DFT (PBEsol) gives orthorhombic Sn2Ta [Fddd] a ρ(300 K) for 8 nm × 8 nm wire of 63.2 μΩ·cm.
DFT (PBEsol) gives tetragonal Hf4N5Zr [I4/m] a ρ(300 K) for 8 nm × 8 nm wire of 17.1 μΩ·cm.
DFT (PBEsol) predicts that orthorhombic Ga3Pd4Sm2 [Cmce] has a ρ(300 K) for 8 nm × 8 nm wire of 109.7 μΩ·cm.
DFT (PBEsol) gives Ti3SiO [Cmcm] a ρ(300 K) for 8 nm × 8 nm wire of 39.9 μΩ·cm.
DFT (PBEsol) gives Ti4GaC2 [Cmcm] a ρ(300 K) for 8 nm × 8 nm wire of 26.8 μΩ·cm.
DFT (PBEsol) predicts that orthorhombic AlCa2Si3 [Imm2] has a ρ(300 K) for 8 nm × 8 nm wire of 37.5 μΩ·cm.
DFT (PBEsol) gives orthorhombic CaPb6Sn2 [Immm] a ρ(300 K) for 8 nm × 8 nm wire of 68.2 μΩ·cm.
DFT (PBEsol) gives Ti2AlN [P63/mmc] a ρ(300 K) for 8 nm × 8 nm wire of 30.1 μΩ·cm.
DFT (PBEsol) gives tetragonal CoSiSr [P4/nmm] a ρ(300 K) for 8 nm × 8 nm wire of 28.9 μΩ·cm.
DFT (PBEsol) gives monoclinic As4Ni4Sr3 [C2/m] (remark: relaxed again into space group Immm) a ρ(300 K) for 8 nm × 8 nm wire of 62.1 μΩ·cm.
DFT (PBEsol) gives monoclinic AsSc5Se5 [C2/m] a ρ(300 K) for 8 nm × 8 nm wire of 36.3 μΩ·cm.
DFT (PBEsol) predicts that monoclinic Bi4Sb3Te [Pm] has a ρ(300 K) for 8 nm × 8 nm wire of 34.1 μΩ·cm.
DFT (PBEsol) predicts that Y5Se4S [R-3m] has a ρ(300 K) for 8 nm × 8 nm wire of 47.7 μΩ·cm.
DFT (PBEsol) predicts that orthorhombic Sn2Ti [Fddd] has a ρ(300 K) for 8 nm × 8 nm wire of 54.7 μΩ·cm.
DFT (PBEsol) gives hexagonal Cd2Dy [P6/mmm] a ρ(300 K) for 8 nm × 8 nm wire of 22.1 μΩ·cm.
DFT (PBEsol) gives trigonal CGaMoNb [P-3m1] a ρ(300 K) for 8 nm × 8 nm wire of 28.7 μΩ·cm.